Computed values

[r²SCAN+U] nickel aluminate (space group Cm): Al–O nearest-neighbor distance = 1.77 Å, Ni–O nearest-neighbor distance = 1.92 Å
[r²SCAN+U] CrVMoO7 (space group P-1): largest sphere-integrated spin magnetisation = 2.34 μB
[r²SCAN+rVV10 shifted to the HSE06 gap] Ba6PtS5 (space group C2/m): direct-transition absorption onset at α = 1 × 10⁴ cm⁻¹ = 3.36 eV, theoretical absorption onset energy minus bandgap = 0.08 eV, direct-transition absorption onset at α = 10 × 10⁴ cm⁻¹ = 3.41 eV, linear absorption coefficient (direct transitions, 589 nm) = 0.00 per μm, ideal PCE at 0.5 μm absorber thickness (direct transitions only) = 1.9 %
[r2SCAN] CaNiP2 (space group I-4m2): worst-axis ρ0λ = 13.3 ×10⁻¹⁶ Ω m²
[r2SCAN] Rh3PdSi2 (space group Pmc21): imaginary part of the dielectric constant due to interband transitions at 3 eV = 12, imaginary part of the dielectric constant due to interband transitions at 5 eV = 7.6
[r²SCAN+rVV10] K3Tb3PaS8 (space group R-3m): electron DOS mass mde = 0.50 m_e, NC (300 K) = 9e+18 cm^-3, separation between the lowest conduction band and the next one of the same spin = 0.14 eV, energy separation to the opposite-spin conduction band minimum = 0.09 eV, m*_DOS,h = 10 m_e, NV (300 K) = 8e+20 cm^-3
[r2SCAN] Co5Ru (space group Cm): magnetic moment on the ruthenium atom = 0.52 μB
[r²SCAN+rVV10 shifted to the HSE06 gap] GdHI2 (space group P6_3/mmc): long-wavelength limit of the optical refractive index n∞ = 2.24, high-frequency dielectric constant = 5.02, n at 589 nm = 2.32, long-wavelength birefringence = 0.016, optical birefringence at 589 nm = 0.024, Abbe's number = 21